Calculated properties

* tetragonal BaSr₂Eu₂Cl₁₀ (I4/mmm, No. 139): r²SCAN+rVV10 shifted to the HSE06 gap lowest photon energy with direct absorption coefficient α_dir ≥ 1 μm⁻¹ 3.81 eV, theoretical absorption onset relative to the band gap 0.16 eV, lowest photon energy with direct absorption coefficient α_dir ≥ 10 μm⁻¹ 4.66 eV, α at 589 nm (direct transitions only) 0.00 per μm, ideal solar cell efficiency η (thickness L = 0.5 μm, direct absorption) 0.2 %
* tetragonal Zn₅Al₂ (P4/mbm, No. 127): DFT (r2SCAN) ε′(633 nm) -39, imaginary part of the dielectric function at 633 nm 26
* triclinic KSbO(OH)₄ (P1̄, No. 2): DFT (r2SCAN) n-type DOS effective mass 0.48 m0, effective density of states in the conduction band at 300 K 8.4e+18 cm⁻³, energy separation to the next conduction band 2.21 eV, mh 5.6 m0, density of states effective mass of holes 9.6 m0, effective valence band density of states (300 K) 7.5e+20 cm⁻³
* triclinic C₈H₄O₈Pb₂ (P1̄, No. 2): r²SCAN+rVV10 hole effective mass at 11 degrees from the crystallographic c direction 2.0 m0, mh* (11° from b*) 3.2 m0, hole eff. mass (9° from bc-plane normal) 13 m0